{"formula": "bare alpha-Al₂O₃ (0001)", "case": "surface Al atom (bonded to 3 O, and to I of the adsorbate; 0.3 Å above the adsorbate-free surface's top heavy atom) beside intact adsorbed SiH2I2, adsorbed at an areal density of 0.73/nm²", "xc": "r2SCAN+rVV10", "remark": "at best metastable, as a reacted form is lower", "distance from Al to its nearest bonded O neighbour [Å]": 1.71, "longest Al–O bond [Å]": 1.72, "Al–I bond length to the adsorbate [Å]": 2.90}